Computed values

- Si(111), with one Cl on each top Si atom, etch step (*Si)3SiCl + Cl2(g) → (*Si)2SiCl2 + *SiCl (Cl2 breaking the Si-Si back bond), 1.15 nm² cell: r²SCAN+rVV10 (remark: a ligand bridges two atoms, which the equation doesn't show) length of the new Si-Cl bond in the product (shorter of two) 2.16 Å, length of the new Si-Cl bond in the product (longer of two) 2.20 Å
- a-SiO2 (4.1 OH/nm²), etch step (*O)2SiCl2 + HCl(g) → (*O)SiCl3 + *OH (HCl breaking the Si-O back bond; once the site has reacted with 1 HCl), Si site with initial bond lengths Si-O 1.60, 1.61 Å and Si-Cl 2.03, 2.04 Å, breaking the 1.61 Å bond, 1.45 nm² cell: r²SCAN+rVV10 (remark: one patch of a glass that a learned potential made; one site of one small amorphous model; the surface is metastable, as it has a lower form) new Si-Cl bond length in the product 2.03 angstrom, new O-H bond length in the product 0.97 angstrom